DFT results

- dissociative electron capture by gaseous BCl(NH3) to form atomic chlorine and B(NH3)⁻ (a loose cluster of fragments): B2GP-PLYP-D3(BJ)//ωB97X-D3(BJ) (remark: not checked against measurements) thermochemical reaction threshold ΔE(0 K) 1.14 eV
- amorphous In-Ga oxide (In:Ga = 1:2), O atom (bonded to 1 In and 2 Ga; 3.69 Å from the defect) at an O vacancy holding one H (charge -1; as H on metal; the missing O was bonded to 2 In and 1 Ga; nearest metals Ga at 1.5 Å, In at 2.0 Å, In at 2.4 Å, Ga at 3.0 Å and Ga at 3.4 Å): DFT (r2SCAN) (remark: not checked against measurements; a learned potential made the glass; metals trap two of the electrons, and in HSE06 such forms are almost never as stable as charge +1; without the cell's charged background, about 0.2 eV higher per unit of positive charge; with the core hole its sign may differ) O 1s binding energy shift in the initial-state approximation, relative to the O mean in the pristine film -0.20 eV, initial-state O 1s core-level binding energy shift relative to the same atom in the defect-free structure -0.04 eV
- gaseous RuFCl2, name: dichlorofluororuthenium: ωB97X-D3(BJ) d(Ru–F) 1.848 Å, center-to-ligand d_min(Ru–Cl) 2.170 Å, longest Ru(center)–Cl(ligand) distance 2.196 Å, θ(Cl–Ru–Cl) 103 degrees, minimum Cl-Ru-F angle 103 degrees, maximum Cl-Ru-F angle 154 degrees
- aqueous Si-N acid hydrolysis of SiF3-NH2 (SiN cluster model) with H3O⁺, extra explicit waters: 3, etchant: 1 M, mechanism: associative: LC-ωPBE-D3(BJ)/SMD//B3LYP-D4 (remark: this method missed its lab check; in ωB97M-V/SMD it lies below a neighboring minimum, so is no barrier from that side; probably too high, as the hydronium must stay beside the bond) G_rel of the 2nd TS (H transfer, 25 °C, reference: reactants at infinite separation) 31.1 kJ/mol
- beta-Ga2O3 (C2/m), Y on Ga's site, octahedral Ga site, neutral, 1e20 defects/cm³: PBEsol (partly with r2SCAN force constants) + T-matrix and Boltzmann transport (remark: the same calculation in r2SCAN missed its lab check; the longest shear waves are probably too slow) mean defect scattering rate of 1 THz phonons 0.45 ns⁻¹
- Li2Si (R-3m), r2SCAN structure: LAK average Fermi velocity 8.08 ×10⁵ m/s
- free-standing (101) slab of tetragonal (P42/nmc) ZrO2 with 5 cation layers, indices based on a 3.6 × 3.6 × 5.2 Å unit cell, F substituted for 4 O per 45 Å² on each face, 2 F per O removed: r2SCAN+rVV10 (remark: not checked against measurements; it may have no barrier to the lower form; only metastable) cation-plane spacing d(1–2), numbered from the outermost plane, mean of top and bottom 3.236 Å, cation-plane spacing d(2–3), numbered from the outermost plane, mean of top and bottom 3.008 Å
- ZrC (Fm-3m), copper replacing zirconium: PBEsol on r2SCAN geometries (remark: not checked against measurements) solution energy of Cu relative to bulk Cu and bulk Zr 7.17 eV
- CoAl (Pm-3m), 1/2[1-11](110) slip, stretched by 3% perpendicular to the plane, with the work term for that constant stress included: PBEsol on r2SCAN geometries (remark: not checked against measurements) unstable stacking-fault energy, also relaxed sideways 1046 mJ/m²
- gas-phase dissociative ionization e⁻ + BMe2Br → BMe2⁺ + Br + 2 e⁻: r2SCAN-D4//ωB97X-D3(BJ) (remark: not checked against measurements) thermochemical reaction threshold ΔE(0 K) 10.57 eV
- SiH3 on Si-terminated C54 TiSi2(111) with preadsorbed N(CH3)2 (3.7 nm⁻²), in-plane cell area 1.36 nm²: rev-vdW-DF2 Bader charge on the adsorbate (net) -0.36 e, adsorption-induced work function change 0.13 eV, ω_max of the adsorbate (harmonic) 2104 cm^-1
- rutile SnO2 (P42/mnm), S on O's site, charge 0, atom: Sn with 5 O at 1.94 to 2.12 Å and 1 S at 2.31 Å, 2.3 Å from the defect: r2SCAN ΔSCF (remark: such values missed their lab check, which had only other elements) Sn 3d core-level shift (CLS) referenced to the ideal bulk crystal -0.06 eV, initial-state component of the tin 3d XPS chemical shift, referenced to the defect-free host 0.11 eV, final-state contribution to the Sn 3d core-level shift relative to the perfect crystal -0.17 eV
- diamond cubic Si (Fd-3m), Mo on Si's site, in its lowest form at each charge: DD-r2SCAN V_rel (q = 0) 6.1 Å^3, dE_f/dε for biaxial strain in the (001) plane, tension positive, q = 0 -48 meV/%, strain derivative of the defect formation energy under uniaxial tension along [110], charge state 0 -22 meV/%
- gaseous AcOnBu, name: butyl acetate: B2GP-PLYP-D3(BJ)//ωB97X-D3(BJ) (remark: not checked against measurements; the ion is at best metastable) electron affinity (adiabatic, anion in loosely held pieces) -0.18 eV
- GaN (wurtzite), B content 4.17% of cation sites, relaxed lattice parameters and positions (zero stress), one Ga46B2N48 SQS, no configurational averaging: DFT (r2SCAN) (remark: not checked against measurements) longitudinal acoustic velocity along c (open circuit) 8.25 km/s
- W(110) (clean surface), reaction Hf(NMe2)4 → C8H23HfN4* + H* (by C-H scission; Hf(NMe2)4 = tetrakis(dimethylamido)hafnium) at a full inhibitor layer of C6H6 (bound by C6H6 → C6H5* + ½ H2; 2.7 per nm²), 1.48 nm² periodic slab, gas held at 10 Pa: transition-state theory on r2SCAN+rVV10 (remark: not checked against measurements; a product has no bond to the surface, and might desorb; with estimated vibrations) log10 of the rate constant of the reverse reaction in s⁻¹ at 250 °C 7.4
- fcc Ir(111)/N (3.5 atoms/nm²)/fcc Ir(111) interface, bottom layer named first, in-plane close-packed rows parallel, upper lead aligned with lower lead: RPBE (remark: the same calculation in r2SCAN missed its lab check; an idealized interface) lowest work of separation over all cuts 2.62 J m-2
- the reaction SiCl3CH3* → SiCl2CH3* + Cl* on Si-terminated NbSi2(10-12): RPBE//rev-vdW-DF2 ETS relative to the gas-phase reactant 1.06 eV
- monoclinic P21/c Hf0.5Zr0.5O2 co-doped with La (3.12%) and Ta (3.12%) on the cation sublattice, relaxed lattice parameters and positions (zero stress), one Hf15Zr15LaTaO64 SQS, no configurational averaging: r2SCAN+rVV10 effective coordination number of Ta 6.6, mean interatomic distance from Ta to its bonded neighbors 2.047 Å, effective coordination number of O 3.4, mean interatomic distance from O to its bonded neighbors 2.136 Å
- B3 AlAs, sulfur replacing arsenic, defect charge +1, carrier-phonon scattering not included: r2SCAN + T-matrix and Boltzmann transport (remark: this method missed its lab check on dopants that give free carriers; the defect's scattering is probably a little low) lattice thermal conductivity at room temperature for a defect concentration of 1 × 10¹⁷ cm⁻³ 100 W m⁻¹ K⁻¹, κL at room temperature with 1 × 10¹⁸ defects/cm³ 99.4 W m⁻¹ K⁻¹, phonon contribution to the thermal conductivity at room temperature with 1 × 10¹⁹ defects per cm³ 91.4 W m⁻¹ K⁻¹, lattice heat conductivity for 1 × 10²⁰ defects per cubic centimetre at room temperature 61.6 W m⁻¹ K⁻¹, kL (300 K, defect conc. 1e21 cm⁻³) 27.1 W m⁻¹ K⁻¹
- bond scission step SiCl3N(C(CH3)(NCH3))(CH3)* → SiCl2N(C(CH3)(NCH3))(CH3)* + Cl* on the Si termination of CoSi2(111): harmonic transition-state theory on optB88-vdW//rev-vdW-DF2 (remark: the same calculation in rev-vdW-DF2 missed its lab check on barriers; the saddle is mainly another motion than the bond's breaking) log10(k_rev/s⁻¹) at 300 °C, per site at unit coverages -7.0, log10 of the reaction probability per incident gas molecule at 300 °C -8.0
- SiO2 (P3121), α-quartz phase, sheared on the (0001) plane in the [-12-10] direction, remaining stresses relaxed to zero: DFT (r2SCAN) (remark: the indices depend on the axes' setting, which may be turned 180° about c from the usual one; past the first instability in r2SCAN) shortest Si–O bond length at peak stress among bonds present in the unstrained crystal 1.59 Å, maximum Si–O bond length at peak stress (bonds as defined in the unstrained crystal) 1.63 Å
- HCl attack on an AlF2(H2O)-OAl(OH)2(H2O) cluster representing Al2O3 with Al–O bond rupture in aqueous medium, reactants plus 3 explicit H2O, preformed etchant complex conc. 1 M, incoming group attaches to the metal first: PBE0-D3(BJ)/SMD//B3LYP-D4 (remark: this method missed its lab check; includes the metal's uptake of water; the metal may hold too few waters; forms with a further bridge, which can be much lower, were left out) ΔGRC relative to isolated reactants (T = 25 °C) -38.5 kJ/mol, Gibbs energy of activation Δ‡G for TS1 measured from the isolated reactants (formation of the Al-Cl bond, 25 °C) -2.6 kJ/mol, free energy at 25 °C of the intermediate with the bond unbroken and a new non-aqua ligand on the metal centre, relative to the isolated reactants -21.7 kJ/mol, relative free energy of TS2 at 25 °C (Al-O cleavage, separated reactants taken as zero) 11.6 kJ/mol, G_rel of the product complex (25 °C, reference: infinitely separated reactants) 1.7 kJ/mol
- one potassium atom on free-standing monolayer 1H-TaS2 with one tantalum vacancy: r2SCAN+rVV10 on rev-vdW-DF2 geometries (remark: this method missed its lab check; noisy, as this method makes the sheet falsely magnetic) binding energy at the global-minimum site with respect to the free atom, positive if bound 3.77 eV, energy at the penetration transition state, referenced to the free atom -1.40 eV, ΔE_min (ref. adatom on pristine sheet) -0.26 eV, relative energy of the pass-through transition state (zero: adatom on pristine sheet) 2.11 eV